With r2SCAN+rVV10, we obtain for monoclinic Ba₅SbTe₂I₂ (space group C2/m, #12) a bulk modulus K of 29 GPa.
Calculations on stannite Cu2HgSiTe4 (space group I-42m) with r2SCAN+rVV10 yield a bulk modulus K of 57 GPa.